{"formula": "Ta2WMo2", "sg": "Fmmm, #69", "xc": "PBEsol", "first-shell W bond distance (max.) [angstrom]": 2.781}
{"formula": "ordered W0.75Mo0.25N", "sg": "Pmm2, #25", "case": "biaxially strained by -0.8% in the (100) plane", "xc": "PBE", "first-shell W bond distance (max.) [angstrom]": 2.205, "strain along the (100) plane normal [%]": 0.539}
{"formula": "HfWO5", "sg": "C2", "case": "+2.4% biaxial strain in the (100) plane", "xc": "r2SCAN", "first-shell W bond distance (max.) [angstrom]": 2.118, "strain along the (100) plane normal [%]": -1.093}
{"formula": "W2RhCo5", "sg": "Amm2", "xc": "PBEsol", "first-shell W bond distance (max.) [angstrom]": 2.642}
{"formula": "ordered Nb0.5Ta0.5W", "sg": "P2/m, #10", "case": "biaxially strained by -1.6% in the (001) plane", "xc": "r2SCAN", "first-shell W bond distance (max.) [angstrom]": 2.863, "strain along the (001) plane normal [%]": 2.260}
{"formula": "TiWO5", "sg": "Pmn21, #31", "case": "biaxially strained by +1% in the (010) plane", "xc": "PBEsol", "first-shell W bond distance (max.) [angstrom]": 2.066, "strain along the (010) plane normal [%]": -0.556}
{"formula": "ordered W0.5Mo0.5Si2", "sg": "P2, #3", "case": "biaxially strained by +1.5% in the (100) plane", "xc": "PBEsol", "first-shell W bond distance (max.) [angstrom]": 2.681, "strain along the (100) plane normal [%]": -0.719}
{"formula": "TiW2NbSi4", "sg": "Pmm2, #25", "case": "+1% [010] uniaxial strain", "xc": "r2SCAN", "first-shell W bond distance (max.) [angstrom]": 3.105, "average lateral strain [%]": -0.393}
{"formula": "W3MoS2Te6", "sg": "Pm", "case": "-2.4% uniaxial strain along [100]", "xc": "r2SCAN+D3(BJ)", "first-shell W bond distance (max.) [angstrom]": 2.816, "average lateral strain [%]": 0.836}
{"formula": "W4Mo3", "sg": "C2/m", "case": "+1.5% uniaxial strain along [001]", "xc": "PBEsol", "first-shell W bond distance (max.) [angstrom]": 2.757, "average lateral strain [%]": -0.453}
{"formula": "TiW2Ta2", "sg": "Cm", "case": "-3.6% uniaxial strain along [001]", "xc": "PBE", "first-shell W bond distance (max.) [angstrom]": 3.321, "average lateral strain [%]": 1.240}
{"formula": "WTiO4", "sg": "Cmmm", "case": "at 6 GPa", "xc": "PBEsol", "first-shell W bond distance (max.) [angstrom]": 2.004, "volumetric change [%]": -2.196}
{"formula": "Nb2W2Mo", "sg": "Cm", "case": "+3% biaxial strain in the (001) plane", "xc": "r2SCAN", "first-shell W bond distance (max.) [angstrom]": 2.863, "strain along the (001) plane normal [%]": -2.677}
{"formula": "WPN3", "sg": "Amm2", "case": "-1% biaxial strain in the (010) plane", "xc": "PBEsol", "first-shell W bond distance (max.) [angstrom]": 2.010, "strain along the (010) plane normal [%]": 0.823}
{"formula": "SnWO5", "sg": "Cm, #8", "case": "P = 5 GPa", "xc": "r2SCAN", "first-shell W bond distance (max.) [angstrom]": 2.100, "volumetric change [%]": -3.777}
{"formula": "WMo6C7", "sg": "Cm, #8", "case": "biaxially strained by +1% in the (100) plane", "xc": "PBE", "first-shell W bond distance (max.) [angstrom]": 2.221, "strain along the (100) plane normal [%]": -0.511}
{"formula": "WMo3Se8", "sg": "Pmm2", "case": "-1.5% biaxial strain in the (010) plane", "xc": "r2SCAN+rVV10", "first-shell W bond distance (max.) [angstrom]": 2.525}
{"formula": "ordered Hf0.5Ti0.5WO4", "sg": "P2/m, #10", "case": "biaxially strained by -1.2% in the (001) plane", "xc": "r2SCAN", "first-shell W bond distance (max.) [angstrom]": 2.043, "strain along the (001) plane normal [%]": 1.586}
{"formula": "W2AlN3", "sg": "Immm", "case": "at 4 GPa", "xc": "PBEsol", "first-shell W bond distance (max.) [angstrom]": 2.255, "volumetric change [%]": -1.119}
{"formula": "WC3O8", "sg": "C2, #5", "case": "P = 4 GPa", "xc": "PBEsol", "first-shell W bond distance (max.) [angstrom]": 1.980, "volumetric change [%]": -3.240}
{"formula": "TaWSe4", "sg": "C2/m, #12", "case": "biaxially strained by +3% in the (100) plane", "xc": "PBE+D3(BJ)", "first-shell W bond distance (max.) [angstrom]": 2.571, "strain along the (100) plane normal [%]": -0.915}
{"formula": "ordered W0.25Mo0.75", "sg": "P2/m, #10", "case": "biaxially strained by -3% in the (001) plane", "xc": "PBEsol", "first-shell W bond distance (max.) [angstrom]": 2.790, "strain along the (001) plane normal [%]": 3.116}
{"formula": "NbW2Mo2", "sg": "Fmm2", "case": "-0.75% biaxial strain in the (001) plane", "xc": "PBEsol", "first-shell W bond distance (max.) [angstrom]": 3.212, "strain along the (001) plane normal [%]": 0.695}
{"formula": "ordered Pb3WO5Br1.5Cl0.5", "sg": "Amm2, #38", "case": "-1% [001] uniaxial strain", "xc": "PBE", "first-shell W bond distance (max.) [angstrom]": 1.939, "average lateral strain [%]": 0.235}